Simulation summary

Within HSE06, N at an interstitial site in a-Sr20Ti20O60 (site average at EF = Ev, μ from the N2 molecule) (remark: this method failed its lab check; a learned potential made the glass) is found to have a formation energy E^f[X^q] at q = +1 of 0.76 eV, a formation energy E^f[X^q] at q = 0 of 3.19 eV, a formation energy E^f[X^q] at q = -1 of 5.97 eV, a formation energy E^f[X^q] at q = -2 of 9.72 eV and a formation energy E^f[X^q] at q = -3 of 12.60 eV.
Within r2SCAN+rVV10, amorphous 81.8Ta2O5·18.2SiO2 (remark: a learned potential made the glass; this method failed its lab check; its conductivities tend to be low) is found to have a 100 K thermal conductivity by the Allen-Feldman (AF) method of 0.357 W m-1 K-1, a 150 K thermal conductivity by the Allen-Feldman (AF) method of 0.473 W m-1 K-1, a 200 K thermal conductivity by the Allen-Feldman (AF) method of 0.555 W m-1 K-1, a 250 K thermal conductivity by the Allen-Feldman (AF) method of 0.616 W m-1 K-1, a 400 K thermal conductivity by the Allen-Feldman (AF) method of 0.723 W m-1 K-1 and a 500 K thermal conductivity by the Allen-Feldman (AF) method of 0.760 W m-1 K-1.
Within r2SCAN+rVV10, amorphous 52.5ZnO·38.3SnO2·9.3Ga2O3 (remark: a learned potential made the glass) is found to have a specific heat capacity in the harmonic approximation at 100 K of 0.194 J/g·K, a specific heat capacity in the harmonic approximation at 150 K of 0.282 J/g·K, a specific heat capacity in the harmonic approximation at 200 K of 0.349 J/g·K, a specific heat capacity in the harmonic approximation at 250 K of 0.399 J/g·K, a specific heat capacity in the harmonic approximation at 300 K of 0.435 J/g·K and a specific heat capacity in the harmonic approximation at 400 K of 0.482 J/g·K.
amorphous 58.8SiO2·22.7SrO·15.5ZrO2·3.1Al2O3 was studied in r2SCAN+rVV10 (remark: a learned potential made the glass), where its high-frequency dielectric constant equals 2.74 and its ε(0) equals 8.24.
Within r2SCAN+rVV10, a-Si0.67Al0.33O0.937N0.599 (remark: a learned potential made the glass; this method failed its lab check; its conductivities tend to be low) is found to have a diffuson thermal conductivity (Allen-Feldman) at 300 K of 1.22 W m-1 K-1 and a Dth at 300 K of 0.581 mm²/s.
a-Si0.69Mg0.31O0.676N0.676 was studied in r2SCAN+rVV10 (remark: a learned potential made the glass), where its high-frequency dielectric constant equals 3.20 and its ε(0) equals 8.07.
Within r2SCAN+rVV10, a-Si-Y-Al-O-N (cation ratio Si:Y:Al = 81:14:5, N/(N+O) = 0.19) (remark: a learned potential made the glass) is found to have a Cahill minimum lattice thermal conductivity at 300 K of 1.2 W m-1 K-1, a Cahill-Pohl lower limit to the thermal conductivity at high T of 1.4 W m-1 K-1, a compressional wave velocity of 6.47 km/s and a transverse sound velocity of 3.68 km/s.
amorphous Ta80Hf13Sc7 oxide was studied in r2SCAN+rVV10 (remark: a learned potential made the glass), where its high-frequency dielectric constant equals 4.22 and its ε(0) equals 19.0.
amorphous 37Ta2O5·63ZrO2 was studied in r2SCAN+rVV10 (remark: a learned potential made the glass), where its density equals 6.99 g/cm³.
Within r²SCAN, Ta38Ni26W14B22 metallic glass (remark: a learned potential made the glass; this method failed its lab check) is found to have a κe + κL at 600 K of 8.90 W m-1 K-1.
amorphous 32.1Al2O3·50.7SiO2·17.2Y2O3 was studied in r2SCAN+rVV10 (remark: a learned potential made the glass; this method failed its lab check; its conductivities tend to be low), where its 600 K thermal conductivity by the Allen-Feldman (AF) method equals 1.12 W m-1 K-1.
a-Ge9Se83S8 was studied in r2SCAN+rVV10 (remark: a learned potential made the glass; this method failed its lab check; its conductivities tend to be low), where its 600 K thermal conductivity by the Allen-Feldman (AF) method equals 0.125 W m-1 K-1.
amorphous 90.5La2O3·9.5HfO2 was studied in r2SCAN with HSE06's shift (remark: a learned potential made the glass), where its calculated optical gap E_opt from Tauc extrapolation equals 4.843 eV and its refractive index at 633 nm equals 2.100.
Within r²SCAN, Ni57.5Nb42.5 metallic glass (remark: a learned potential made the glass) is found to have a DC electrical resistivity at 300 K in the Kubo–Greenwood formalism of 148 micro-ohm cm.
amorphous 46.4SiO2·22.5Al2O3·22.5B2O3·8.7ZrO2 was studied in r2SCAN+rVV10 (remark: a learned potential made the glass), where its density equals 2.547 g/cm³, its elastic modulus (E) equals 66.424 GPa, its avg. CN of cations equals 3.911, its mean nearest-neighbour bond distance equals 1.656 Å and its formation energy per atom equals -2.917 eV/atom.
Within r2SCAN+rVV10, amorphous 95.3ZrO2·4.7Ta2O5 (remark: a learned potential made the glass; this method failed its lab check; its conductivities tend to be low) is found to have a 600 K thermal conductivity by the Allen-Feldman (AF) method of 1.22 W m-1 K-1.